formula & symmetry & system & functional & remark & defect formation energy [eV] \\
\hline
Ba6In2O & P21/c & neutral O vacancy, 36-atom cell, from the pure elements & HSE06 & doubtful: it includes the strain energy of another functional's geometry & 5.14 \\
YNi$_{4}$Sb$_{2}$ & P4$_{2}$/mnm, #136 & $\mathrm{V_{Y}}^{0}$ defect, pure-element reservoirs, 28-atom supercell & rev-vdW-DF2 & doubtful: it includes the strain energy of another functional's geometry & 2.35 \\
Rh3CuAl4 & Pmmm & neutral Cu vacancy, 32-atom cell, from the pure elements & r2SCAN & - & 0.40 \\
BeH$_{2}$ & I$\bar{4}$2d, #122 & $\mathrm{V_{H}}^{0}$ defect, 48-atom supercell, Be-rich conditions & PBEsol & - & 1.66 \\
Tl$_{2}$WCl$_{4}$Br$_{2}$ & C2/m, #12 & $\mathrm{V_{Br}}^{0}$ defect, pure-element reservoirs, 36-atom supercell & r2SCAN & - & 2.95 \\
Hf3TiO8 & P-43m & neutral Hf interstitial, 24-atom cell, from the pure elements & HSE06 & doubtful: two programs disagree under PBEsol & 4.11 \\
LaIrCu & C2/m, #12 & $\mathrm{V_{Ir}}^{0}$ defect, pure-element reservoirs, 36-atom supercell & r2SCAN & - & 2.15 \\
Y$_{4}$ZrN$_{5}$ & I4/m, #87 & $\mathrm{V_{Y}}^{0}$ defect, pure-element reservoirs, 30-atom supercell & r2SCAN & - & 4.71 \\
ordered Mg$_{0.125}$Zn$_{0.875}$O & I$\bar{4}$2m, #121 & $\mathrm{V_{Zn}}^{0}$ defect (site 2 of 3), pure-element reservoirs, 32-atom supercell & HSE06 & doubtful: it includes the strain energy of another functional's geometry & 6.53 \\
YCu4Ga & Cmmm & neutral Y vacancy, 36-atom cell, from the pure elements & HSE06 & doubtful: it includes the strain energy of another functional's geometry & 3.39 \\
NbW2S3Te3 & Cm & neutral S vacancy (site 2 of 3), 27-atom cell, from the pure elements & r2SCAN & doubtful: it includes the strain energy of another functional's geometry & 3.09 \\
ceria (CeO$_{2}$) & - & $\mathrm{Ce_{i}}^{0}$ defect, 24-atom supercell, O-rich conditions & PBEsol & - & 13.09 \\
KGeO$_{6}$I & P312, #149 & $\mathrm{V_{O}}^{0}$ defect, pure-element reservoirs, 27-atom supercell & MACE-MPA-0 (machine-learned potential) & - & 1.42 \\
Ti$_{3}$Nb$_{2}$Al$_{2}$C$_{3}$ & R$\bar{3}$m, #166 & $\mathrm{C_{i}}^{0}$ defect, pure-element reservoirs, 40-atom supercell & r2SCAN & - & 1.18 \\
Sc$_{4}$BiSb$_{2}$ & I$\bar{4}$2d, #122 & $\mathrm{H_{i}}^{0}$ defect, pure-element reservoirs, 28-atom supercell & PBEsol & - & -0.36 \\
HfFe$_{5}$ & F$\bar{4}$3m, #216 & $\mathrm{V_{Hf}}^{0}$ defect, 24-atom supercell, Fe-rich conditions & N12 & doubtful: it includes the strain energy of another functional's geometry & 4.81 \\
VPt$_{4}$Ni$_{3}$ & I4/mmm, #139 & $\mathrm{O_{i}}^{0}$ defect, pure-element reservoirs, 32-atom supercell & r2SCAN & doubtful & 0.49 \\
Mg$_{11}$YCu & C2/m, #12 & $\mathrm{Y_{Cu}}^{0}$ defect, pure-element reservoirs, 52-atom supercell & r2SCAN & doubtful & 1.00 \\
NbWMo2Si8 & I4/mmm & neutral Si vacancy (next to 4 Mo, 5 Si and 1 W), 24-atom cell, from the pure elements & SCAN+rVV10 & - & 3.27 \\
ordered Na$_{0.5}$Li$_{0.5}$BaH$_{3}$ & P4/mmm, #123 & $\mathrm{V_{Na}}^{0}$ defect, pure-element reservoirs, 40-atom supercell & PBEsol & - & 2.62 \\
RuNi$_{4}$Al$_{5}$ & P4/m, #83 & $\mathrm{V_{Al}}^{0}$ defect (8-fold site), pure-element reservoirs, 30-atom supercell & TM & doubtful: it includes the strain energy of another functional's geometry & 2.98 \\
YZr$_{4}$O$_{9}$ & P1, #1 & $\mathrm{V_{O}}^{0}$ defect (site 9 of 9), pure-element reservoirs, 28-atom supercell & PBEsol & - & 6.09 \\
Y$_{3}$Cu$_{4}$Si$_{2}$ & C2/m, #12 & $\mathrm{V_{Y}}^{0}$ defect (site 2 of 2), pure-element reservoirs, 27-atom supercell & GAM & doubtful: it includes the strain energy of another functional's geometry & 3.71 \\
Ge$_{6}$SSe$_{4}$Te & P1, #1 & $\mathrm{Cu_{i}}^{0}$ defect, pure-element reservoirs, 24-atom supercell & PBEsol & - & 1.31 \\
CaIn$_{2}$Bi & P4/mmm, #123 & $\mathrm{In_{Bi}}^{0}$ defect, pure-element reservoirs, 32-atom supercell & r2SCAN+SOC & doubtful: it includes the strain energy of another functional's geometry & 0.24 \\
BaPd$_{2}$Al$_{5}$ & Immm, #71 & $\mathrm{V_{Ba}}^{0}$ defect, pure-element reservoirs, 32-atom supercell & PBEsol & - & 3.70 \\
CaCo5Zn7 & C2 & neutral Co vacancy (next to 3 Co and 7 Zn), 26-atom cell, from the pure elements & PBEsol & - & 1.27 \\
Li2HfBr6 & P-31m & neutral F interstitial, 27-atom cell, from the pure elements & r2SCAN+D3(BJ) & doubtful: it includes the strain energy of another functional's geometry & -1.28 \\
Pt$_{3}$NiAl$_{4}$ & P4/mmm, #123 & $\mathrm{V_{Pt}}^{0}$ defect (14-fold site), pure-element reservoirs, 32-atom supercell & AM05 & doubtful: it includes the strain energy of another functional's geometry & 1.40 \\
CaFeSn$_{3}$ & I4mm, #107 & $\mathrm{V_{Sn}}^{0}$ defect (2-fold site), pure-element reservoirs, 25-atom supercell & r2SCAN & - & 0.40 \\
MoNbAs3 & C2/m & neutral As vacancy (next to 3 Mo and 1 Nb), 30-atom cell, from the pure elements & BEEF-vdW & doubtful: it includes the strain energy of another functional's geometry & 2.59 \\
Sc$_{3}$NbPd$_{12}$ & P4/mmm, #123 & $\mathrm{Pd_{Sc}}^{0}$ defect (site 1 of 2), pure-element reservoirs, 32-atom supercell & r2SCAN & - & 3.62 \\